DFT results

Within DD-PBE0 on HSE06 geometries, a strontium–fluorine defect pair (SrHf–FO) in ordered Hf0.5Zr0.5O2 in Pc (polar orthorhombic phase, Hf and Zr in alternate (001) planes, charge 0, spin 1/2, on the O site with 2 Hf and 1 Zr at a mean 2.11 Å, about C1 symmetry, nucleus: Zr with 7 O at 2.06 to 2.21 Å, 3.18 Å from the atom with the most spin) (remark: this charge is never the stable one; the defect's images may have set the spin's place; the isotropic part is numerically unsure by about 3 MHz; the isotropic part lacks core polarization) is found to have an isotropic hyperfine parameter a for zirconium-91 of 5.75 MHz.